a 10 µm thick 2H-Al₃GaN₄ layer with a doping concentration of 2 × 10¹⁵ cm⁻³ was studied in PBE electron-phonon scattering with PBE bands corrected to HSE06, in an energy-diffusion equation, where its drift velocity of electrons at breakdown equals 0.837 10⁷ cm/s.